Simulation summary

[ωB97M-V/SMD//B3LYP-D4 with no outer waters and a literature proton hydration energy] aqueous deprotonation reaction [Mn(C6H5O2)(H2O)4]⁺ → [Mn(C6H4O2)(H2O)4] + H⁺, ligand, in any protonation state: catecholate (remark: this method missed its lab check; the method's mean absolute error on like measurements is 4.1 log units): negative base-10 logarithm of the acid dissociation constant at 25 °C = 7.5, standard free energy of reaction (ΔG°_r, 25 °C) = 42.7 kJ/mol
[PBE0-D3(BJ)/SMD//B3LYP-D4 with no outer waters and a literature proton hydration energy] [Au(C2HO4)(H2O)] = [Au(C2O4)(H2O)]⁻ + H⁺ in aqueous solution, ligand, in any protonation state: oxalate (remark: the same calculation in ωB97M-V/SMD missed its lab check; the method's mean absolute error on like measurements is 4.1 log units): negative base-10 logarithm of the acid dissociation constant at 25 °C = 4.4
[LC-ωPBE-D3(BJ)/SMD//B3LYP-D4 with no outer waters and a literature proton hydration energy] [As(H3SiO4)(OH)2] = [As(H2SiO4)(OH)2]⁻ + H⁺ in aqueous solution, ligand, in any protonation state: silicate (remark: the same calculation in ωB97M-V/SMD missed its lab check; the method's mean absolute error on like measurements is 4.1 log units): negative base-10 logarithm of the acid dissociation constant at 25 °C = 12.7
[ωB97M-V/C-PCM//B3LYP-D4 with no outer waters and a literature proton hydration energy] H⁺ release from [Sn(NH3)(H2O)4]²⁺ yielding [Sn(NH3)(OH)(H2O)2]⁺ + H2O in water (remark: the same calculation in ωB97M-V/SMD missed its lab check): negative base-10 logarithm of the acid dissociation constant at 25 °C = -5.7
[r2SCAN-D4/SMD//B3LYP-D4 with no outer waters and a literature proton hydration energy] acid-base equilibrium La(C6H4O2)(H2O)7⁺ = La(C6H4O2)(OH)(H2O)4⁰ + 2 H2O + H⁺ in aqueous medium, ligand, in any protonation state: catecholate (remark: the same calculation in ωB97M-V/SMD missed its lab check; the method's mean absolute error on like measurements is 4.0 log units): negative base-10 logarithm of the acid dissociation constant at 25 °C = 13.6
[r2SCAN-D4/SMD//B3LYP-D4 with 12 explicit outer waters] aqueous reaction [Zr(C2H3O2)(OH)(H2O)5]2+ + H2O ⇄ [Zr(C2H3O2)(OH)2(H2O)5]+ + H+, ligand, in any protonation state: acetate (remark: the same calculation in ωB97M-V/SMD missed its lab check; the method's mean absolute error on like measurements is 2.6 log units): negative base-10 logarithm of the acid dissociation constant at 25 °C = 1.9
[r2SCAN-D4/SMD//B3LYP-D4 with 12 explicit outer waters] aqueous reaction [Cd(C2H7NO)(H2O)4]2+ + H2O ⇄ [Cd(C2H7NO)(OH)(H2O)4]+ + H+, ligand, in any protonation state: ethanolamine (remark: the same calculation in ωB97M-V/SMD missed its lab check; the method's mean absolute error on like measurements is 2.6 log units): negative base-10 logarithm of the acid dissociation constant at 25 °C = 7.9
[ωB97M-V/C-PCM//B3LYP-D4 with no outer waters and a literature proton hydration energy] deprotonation of [FeCl2(H2O)4] in water to give [FeCl2(OH)(H2O)2]⁻, H2O and H⁺ (remark: the same calculation in ωB97M-V/SMD missed its lab check): negative base-10 logarithm of the acid dissociation constant at 25 °C = 7.1
[DLPNO-CCSD(T)/CBS//B3LYP-D4 plus ωB97M-V/SMD solvation with no outer waters and a literature proton hydration energy] the aqueous equilibrium [B(C6H5O2)(OH)2] ⇌ [B(C6H4O2)(OH)2]⁻ + H⁺, ligand, in any protonation state: catecholate (remark: the same calculation in ωB97M-V/SMD missed its lab check; the method's mean absolute error on like measurements is 4.4 log units): negative base-10 logarithm of the acid dissociation constant at 25 °C = 3.4
[LC-ωPBE-D3(BJ)/SMD//B3LYP-D4 with no outer waters and a literature proton hydration energy] [Ru(C2H8N2)2(H2O)2]³⁺(aq) ⇌ [Ru(C2H8N2)2(OH)(H2O)]²⁺(aq) + H⁺(aq), ligand, in any protonation state: ethylenediamine (remark: the same calculation in ωB97M-V/SMD missed its lab check; the method's mean absolute error on like measurements is 4.1 log units): negative base-10 logarithm of the acid dissociation constant at 25 °C = 1.0
[LC-ωPBE-D3(BJ)/SMD//B3LYP-D4 with no outer waters and a literature proton hydration energy] the aqueous equilibrium [Hg(C2H7NO)(H2O)3]²⁺ ⇌ [Hg(C2H7NO)(OH)]⁺ + 2 H2O + H⁺, ligand, in any protonation state: ethanolamine (remark: the same calculation in ωB97M-V/SMD missed its lab check; the method's mean absolute error on like measurements is 4.1 log units): negative base-10 logarithm of the acid dissociation constant at 25 °C = -4.1
[PBE0-D3(BJ)/SMD//B3LYP-D4 with 12 explicit outer waters] deprotonation of [FeCl3(H2O)3] in water to give [FeCl3(OH)(H2O)]⁻, H2O and H⁺ (remark: the same calculation in ωB97M-V/SMD missed its lab check; the method's mean absolute error on like measurements is 2.2 log units): negative base-10 logarithm of the acid dissociation constant at 25 °C = 4.1
[ωB97M-V/SMD//B3LYP-D4 with no outer waters and a literature proton hydration energy] the aqueous equilibrium [Pt(C6H5N3)(H2O)3]²⁺ ⇌ [Pt(C6H5N3)(OH)(H2O)2]⁺ + H⁺, ligand, in any protonation state: benzotriazole (remark: this method missed its lab check; the method's mean absolute error on like measurements is 4.1 log units): negative base-10 logarithm of the acid dissociation constant at 25 °C = -2.7, standard free energy of reaction (ΔG°_r, 25 °C) = -15.4 kJ/mol
[ωB97M-V/SMD//B3LYP-D4 with 12 explicit outer waters] formation of [Hg(C3H4N2)(OH)(H2O)2]⁺(aq) from [Hg(C3H4N2)(H2O)5]²⁺(aq) with release of H⁺ and 2 H2O into solution, ligand, in any protonation state: pyrazole (remark: this method missed its lab check; the method's mean absolute error on like measurements is 1.6 log units; a structure keeps a stray imaginary mode): negative base-10 logarithm of the acid dissociation constant at 25 °C = 4.5, standard free energy of reaction (ΔG°_r, 25 °C) = 25.6 kJ/mol
[r2SCAN-D4/SMD//B3LYP-D4 with 12 explicit outer waters] [Fe(C6H6O7)(H2O)3] = [Fe(C6H5O7)(H2O)3]⁻ + H⁺ in aqueous solution, ligand, in any protonation state: citrate (remark: the same calculation in ωB97M-V/SMD missed its lab check; the method's mean absolute error on like measurements is 2.6 log units): negative base-10 logarithm of the acid dissociation constant at 25 °C = 1.0
[ωB97M-V/SMD//B3LYP-D4 with 12 explicit outer waters] reaction [Hf(C6H6O7)(H2O)5]²⁺ ⇌ [Hf(C6H5O7)(H2O)5]⁺ + H⁺ in aqueous solution, ligand, in any protonation state: citrate (remark: this method missed its lab check; the method's mean absolute error on like measurements is 1.6 log units): negative base-10 logarithm of the acid dissociation constant at 25 °C = 1.1, standard free energy of reaction (ΔG°_r, 25 °C) = 6.2 kJ/mol
[r2SCAN-D4/SMD//B3LYP-D4 with 12 explicit outer waters] the aqueous equilibrium [Ba(HO2)(H2O)8]⁺ ⇌ [Ba(HO2)(OH)(H2O)5] + 2 H2O + H⁺, ligand, in any protonation state: peroxide (remark: the same calculation in ωB97M-V/SMD missed its lab check; the method's mean absolute error on like measurements is 2.6 log units; a species may have a lower form): negative base-10 logarithm of the acid dissociation constant at 25 °C = 13.3
[LC-ωPBE-D3(BJ)/SMD//B3LYP-D4 with no outer waters and a literature proton hydration energy] the aqueous equilibrium [La(C2H5O7P2)(H2O)5] ⇌ [La(C2H4O7P2)(H2O)5]⁻ + H⁺, ligand, in any protonation state: 1-hydroxyethane-1,1-diphosphonate (remark: the same calculation in ωB97M-V/SMD missed its lab check; the method's mean absolute error on like measurements is 4.1 log units): negative base-10 logarithm of the acid dissociation constant at 25 °C = 12.3
[LC-ωPBE-D3(BJ)/SMD//B3LYP-D4 with no outer waters and a literature proton hydration energy] [Mn(SO4)(H2O)5] = [Mn(SO4)(OH)(H2O)4]⁻ + H⁺ in aqueous solution, ligand, in any protonation state: sulfate (remark: the same calculation in ωB97M-V/SMD missed its lab check; the method's mean absolute error on like measurements is 4.1 log units): negative base-10 logarithm of the acid dissociation constant at 25 °C = 15.1
[PBE0-D3(BJ)/SMD//B3LYP-D4 with 12 explicit outer waters] aqueous deprotonation reaction [Mg(C5H7O2)(H2O)4]⁺ → [Mg(C5H7O2)(OH)(H2O)3] + H⁺, ligand, in any protonation state: acetylacetonate (remark: the same calculation in ωB97M-V/SMD missed its lab check; the method's mean absolute error on like measurements is 2.2 log units): negative base-10 logarithm of the acid dissociation constant at 25 °C = 8.2
[ωB97M-V/SMD//B3LYP-D4 with 12 explicit outer waters] [La(NH2OH)(H2O)7]³⁺(aq) ⇌ [La(NH2OH)(OH)(H2O)6]²⁺(aq) + H⁺(aq), ligand, in any protonation state: hydroxylamine (remark: this method missed its lab check; the method's mean absolute error on like measurements is 1.6 log units): negative base-10 logarithm of the acid dissociation constant at 25 °C = 10.0, standard free energy of reaction (ΔG°_r, 25 °C) = 57.0 kJ/mol